Computed values

A C atom (in C12H11Mo; bonded to 2 C, and to 3 Mo of the surface) of reacted Mo(C6H6)2 (split into C12H11Mo (on Mo) and H (on Mo)) on clean Mo(110) surface (surface coverage 0.89 nm⁻²) was studied in PBEsol ΔSCF on r2SCAN+rVV10 geometries (remark: its lab check passed, but had no case like this; other products may be lower), where its core-level C 1s binding energy (from the Fermi level, calibrated to one measured line) equals 283.79 eV.
Rh on Al's site in α-Al2O3 (R-3c) (charge 0, atom: Al with 6 O at 1.85 to 2.01 Å, 2.6 Å from the defect) was studied in HSE06 ΔSCF on r2SCAN geometries (remark: such values missed their lab check, which had only other elements), where its core-level Al 2p binding-energy shift (relative to the perfect crystal) equals 0.21 eV.
The etch step CH2F2(g) → CH2F (on 1 N) + F (on 1 Ga) (CH2F2 breaking its C-F bond) on pristine GaN(10-10) (cell area 0.99 nm²) was studied in RPBE//r2SCAN+rVV10 (remark: not checked against measurements), where its adsorption energy before reaction (negative if bound) equals 0.04 eV and its reaction energy (from the separated reactants to the product) equals -1.79 eV.
a threefold-coordinated N with a dangling bond (bonded to three Ga) near the Si3N4/GaN(1-100) interface (1.0 Å into the GaN from interface 2, total charge 0, reaction: N• + H2 → N-H + H) was studied in HISS (remark: one path at one site in one model; the start was held apart, and is no minimum; a doubtful saddle; no saddle lies above both ends; more than one step, with one saddle converged; not checked against measurements), where its forward barrier equals 0.00 eV.
The reaction [C4H4N]* + HfCl4 → Cl* + [C4H4N]HfCl3* at a full inhibitor layer of pyrrole (bound by pyrrole → C4H4N* + ½ H2; 4.0 per nm²) on clean Cu(111) surface (1.48 nm² supercell, gas pressure 10 Pa) was studied in transition-state theory on r2SCAN+rVV10 (remark: not checked against measurements; an unconfirmed saddle; with estimated vibrations), where its log10 of the net rate per site in s⁻¹, ignoring competing reactions (150 °C) equals 4.2, its log10 of the net rate per site in s⁻¹, ignoring competing reactions (250 °C) equals 4.1 and its log10 of the net rate per site in s⁻¹, ignoring competing reactions (350 °C) equals 4.1.
Interstitial H (charge 0; as H on metal; nearest metals Zn at 1.7 Å, In at 2.5 Å, Ga at 2.6 Å, In at 2.7 Å and In at 2.7 Å) in amorphous In-Ga-Zn oxide (In:Ga:Zn = 2:1:1) was studied in LAK on r2SCAN geometries (remark: not checked against measurements; a learned potential made the glass; this form is never the stable one in HSE06), where its standard deviation of the whole ESR pattern from In, Ga and H hyperfine splittings equals 19.7 mT, its standard deviation of the whole ESR pattern from In, Ga and H hyperfine splittings (without the nucleus that adds most) equals 13.4 mT and its participation ratio of the spin (as a share of a cell of about 170 atoms) equals 0.037.
the process e⁻ + TiCl4(PH3) → TiCl4⁻ + PH3 (DEA, gas phase) was studied in ωB97M-V//ωB97X-D3(BJ) (remark: not checked against measurements; far from the other functionals), where its thermochemical threshold energy at 0 K equals -2.99 eV.
the gas-phase dissociation SeMe(iPr)⁺ → SeMe⁺ + iPr was studied in ωB97M-V//ωB97X-D3(BJ) (remark: not checked against measurements), where its dissociation energy at 0 K equals 3.30 eV.
gaseous WO2H(OiPr)⁻ (doublet, anion of: hydrido(isopropoxo)dioxotungsten) was studied in ωB97X-D3(BJ), where its largest O-W-O angle equals 118 degrees.
a free-standing (-111) film of 4 cation layers cut from monoclinic (P21/c) ZrO2 (bare) was studied in HSE06 on r2SCAN+rVV10 geometries (remark: not checked against measurements), where its surface energy (mean of both faces) equals 1.04 J/m², its energy relative to the bulk monoclinic (P21/c) phase equals 360.5 meV per cation and its magnitude of the difference between its faces' vacuum levels equals 0.00 eV.
Within PBEsol + Boltzmann transport with a constant relaxation time, hexagonal AlTi4N3 (P63/mmc, no. 194) (geometry optimized at the r²SCAN level) (remark: the same calculation in r2SCAN missed its lab check on Hall coefficients for a constant mean free path; a component's sign depends on the scattering that is assumed) is found to have an ordinary weak-field Hall coefficient at 295 K (negative if electron-like) (field along a) of -23.0 ×10⁻¹⁰ m³/C, an ordinary weak-field Hall coefficient at 295 K (negative if electron-like) (field along c) of -35.3 ×10⁻¹⁰ m³/C and an ordinary weak-field Hall coefficient at 295 K (negative if electron-like) (averaged over directions) of -27.1 ×10⁻¹⁰ m³/C.
Within ωB97X-D3(BJ), gaseous SiH3OO⁺ (triplet, cation of: silylperoxyl radical) (remark: the ion is at best metastable) is found to have a zero-point energy of 0.821 eV, a lowest harmonic wavenumber of 54 cm-1 and a highest harmonic wavenumber of 2389 cm-1.